Calculated properties

HSE06//r2SCAN+rVV10 gives the reaction O(surface) + 1/2 S2(g) → S(surface) + 1/2 O2(g) on initially clean m-WO₃(001) with substitutional S_O at an areal density of 0.9 nm⁻² (cell area 1.08 nm²) (remark: not checked against measurements) a mean reaction energy (from zero up to this coverage) of 1.80 eV.

LAK with a full core hole on r2SCAN geometries gives an O atom (neighbours Ga at 1.81 Å (which has 4 O), Zn at 1.90 Å (4 O), Zn at 1.97 Å (4 O); 2.46 Å from the defect) at an O vacancy (charge 0; the missing O was bonded to 2 Ga and 2 Zn; nearest metals Ga at 1.5 Å, Zn at 1.6 Å, Zn at 2.3 Å, Ga at 2.7 Å and Ga at 3.5 Å) in amorphous 1:3:6 indium-gallium-zinc oxide (smeared by 1 eV, energy axis anchored to the peak position measured for ZnO) (remark: not checked against measurements; a learned potential made the glass) a peak cross-section of the O K-edge absorption (1st of 4 peaks) of 0.54 Mb, a peak cross-section of the O K-edge absorption (2nd of 4 peaks) of 1.19 Mb, a peak cross-section of the O K-edge absorption (3rd of 4 peaks) of 1.03 Mb and a peak cross-section of the O K-edge absorption (4th of 4 peaks) of 0.50 Mb.

DFT-HSE06 predicts that Li on Ga's site next to Mg on Ga's site in wurtzite GaN (P63mc) (net spin 1 μB at charge 0 and 2 μB at charge -1, in a metastable form at charge -1) has a transition level above valence band (0/-1) of 2.73 eV and a transition level below conduction band (0/-1) of 0.48 eV.

DFT-r2SCAN gives an O atom (bonded to 1 In and 2 Ga; 2.75 Å from the defect) at an O vacancy holding one H (charge +1; as H on metal; the missing O was bonded to 3 Ga; nearest metals Ga at 1.8 Å, Ga at 2.0 Å, Ga at 2.5 Å, Ga at 3.4 Å and In at 3.6 Å) in amorphous 1:4:1 indium-gallium-zinc oxide (remark: not checked against measurements; a learned potential made the glass; without the cell's charged background, about 0.2 eV higher per unit of positive charge; with the core hole its sign may differ) an initial-state O 1s binding-energy shift (relative to its element's mean in the defect-free film) of 0.35 eV and an initial-state O 1s binding-energy shift (relative to the same atom without the defect) of 0.14 eV.

r2SCAN+rVV10 gives an Al atom (in C2H5Al; bonded to 2 C, and to 2 O of the surface) of the adsorbed product of the step O-AlMe2* + O → O-AlMe(CH2)* + OH (earlier: AlMe3 monomer binds at O-H and loses Me as CH4) on hydroxyl-terminated α-Al₂O₃(0001) at a bridging OH coverage of 15.3 nm⁻² (adsorbed at an areal density of 0.73/nm²) (remark: the product may have lower forms) a shortest bond length Al-C of 1.98 Å, a longest bond length Al-C of 1.99 Å, a shortest bond length Al-O (to the surface) of 1.77 Å, a longest bond length Al-O (to the surface) of 1.88 Å and a height above the adsorbate-free surface's top heavy atom of 1.4 Å.

harmonic transition-state theory on r2SCAN+rVV10//rev-vdW-DF2 predicts that the reaction Hf(CH3OH)(MeCp)2(NH2)* → Hf(MeCp)2(NH2)* + CH3OH* on Hf/N-terminated HfN(100) (remark: the same calculation in rev-vdW-DF2 missed its lab check on barriers) has a log10 of the forward rate constant in s⁻¹ (200 °C) of 7.3, a log10 of the forward rate constant in s⁻¹ (300 °C) of 8.4, a log10 of the forward rate constant in s⁻¹ (400 °C) of 9.1 and a log10 of the backward rate constant in s⁻¹ (300 °C, per site at unit coverages) of 4.8.

RPBE//r2SCAN+rVV10 predicts that the reaction O-H* + SiCl4 → O-SiCl3* + HCl (first ligand exchange) on hydroxylated β-Ga₂O₃(010) facet with 5.8 terminal OH and 5.8 bridging OH per square nanometre (simulation cell of area 1.37 nm²) (remark: not checked against measurements) has a reaction energy (from the separated reactants to the separated products) of 0.06 eV, a reaction energy (from the separated reactants to the separated products, at the best site found) of -0.11 eV, a reaction energy (from the separated reactants to the adsorbed products, before desorption) of 0.17 eV and a desorption energy of the gaseous product of -0.11 eV.

optB88-vdW//rev-vdW-DF2 predicts that the reaction Ti(CH3)Cl3* + H* → Ti(CH3)Cl2* + HCl* on Al-terminated Al3Ti(110) (remark: the same calculation in rev-vdW-DF2 missed its lab check; DFT didn't follow the whole path) has an activation barrier from the separately adsorbed reactants of 1.92 eV.

CCSD(T)//ωB97X-D3(BJ) gives the gas-phase ion-pair formation e⁻ + SiMe2F(NHSiMe3) → SiMe2F⁻ + NHSiMe3⁺ (rearranged) + e⁻ (remark: not checked against measurements) a thermochemical threshold energy at 0 K of 9.71 eV.

DFT-r2SCAN predicts that a Zn atom (bonded to 4 O; 2.87 Å from the defect) at interstitial H (charge -1; as H on metal; nearest metals Ga at 1.7 Å, In at 2.2 Å, Ga at 2.8 Å, Zn at 2.9 Å and In at 3.0 Å) in amorphous 2:3:1 indium-gallium-zinc oxide (remark: not checked against measurements; a learned potential made the glass; usually not the lowest form at this charge; includes a lasting rearrangement of the glass; without the cell's charged background, about 0.2 eV higher per unit of positive charge; with the core hole its sign may differ) has an initial-state Zn 1s binding-energy shift (relative to its element's mean in the defect-free film) of -0.43 eV and an initial-state Zn 1s binding-energy shift (relative to the same atom without the defect) of 0.00 eV.

transition-state theory on HSE06-D3(BJ)//r2SCAN+rVV10 with a CCSD(T) cluster correction gives the reaction O-AlMe(OH)* + H2O → O-Al(OH)2* + CH4 (co-reactant's ligand exchange; following O-H* + AlMe3 → O-AlMe2* + CH4 and then O-AlMe2* + H2O → O-AlMe(OH)* + CH4; the grafted Al is bonded to one O and one OH of the surface) on α-cristobalite SiO2(101) with 4.9 single silanols per nm² (1.63 nm² cell) (remark: r2SCAN+rVV10 missed its lab check on barriers) a log10 of the rate of crossing the barrier in s⁻¹ (from the gas at 1 Torr, per free site, 200 °C) of -3.4, a log10 of the rate of crossing the barrier in s⁻¹ (from the gas at 1 Torr, per free site, 300 °C) of -2.6, a log10 of the rate of crossing the barrier in s⁻¹ (from the gas at 1 Torr, per free site, 400 °C) of -2.0, a log10 of the rate constant of crossing the barrier in s⁻¹ (from the adsorbed state, 100 °C) of -6.3, a log10 of the rate constant of crossing the barrier in s⁻¹ (from the adsorbed state, 200 °C) of -2.3 and a log10 of the rate constant of crossing the barrier in s⁻¹ (from the adsorbed state, 300 °C) of 0.3.

rev-vdW-DF2 predicts that O₃(ads) on CO-precovered Ir(111) with a CO areal density of 7.8 × 10^14 cm⁻² (A = 1.03 nm²) (remark: the layer rearranges into a higher form than its reference, and a lower one may exist; an adsorbed state may be short-lived; it may split as it lands) has a net Bader charge on the adsorbate of -0.84 e, a work function change on adsorption of 0.16 eV and a highest harmonic wavenumber of the adsorbate of 771 cm-1.

HSE06-D3(BJ)//r2SCAN+rVV10 predicts that the etch step *HfCl + HCl(g) → *HfCl-Cl + H (on 1 O), where Cl is shared with Hf (HCl splitting its H-Cl bond; once the site has reacted with 1 HCl) on m-HfO₂(1̄11), clean surface (cell area 1.31 nm²) (remark: not checked against measurements; a higher saddle may lie on the way; a lower path may exist; other bonds change too; the product isn't quite the equation's; the saddle covers only a later part of the step; the saddle covers only part of the step) has a reverse barrier of 0.28 eV.

DFT-HSE06 predicts that a Cd–vacancy defect pair (CdGa–VP) in gallium phosphide (charge +1, spin 1/2, about Cs symmetry, nucleus: Cd with 3 P at 2.49 Å, part of the defect, 3.96 Å from the atom with the most spin) (remark: this charge is never the stable one) has a net spin on the atom (in its Voronoi cell) of 0.132 electrons, a net s spin on the atom (in its PAW sphere) of 0.004 electrons and a net p spin on the atom (in its PAW sphere) of 0.027 electrons.

r2SCAN+rVV10 predicts that planar-constrained hexagonal h-GaN with 8.33% of the cations replaced by Ca and 8.33% by Zr (in-plane lattice fixed to that of wurtzite (0001) at -2% biaxial strain, one Ga₄₀Ca₄Zr₄N₄₈ special quasirandom structure) (remark: not checked against measurements) has an energy relative to the wurtzite film of 531.8 meV per formula unit.

r2SCAN-D4//ωB97X-D3(BJ) gives an intermediate in the homogeneous gas-phase conversion of Ta(OH)₂Br₃ and H₂O into Ta(OH)₃Br₂ and HBr via protolysis (spin singlet, having only the reactant's H-O and the product's Ta-O among the reacting bonds) (remark: not checked against measurements) an enthalpy at 298 K relative to the separated reactants of -17.2 kJ/mol.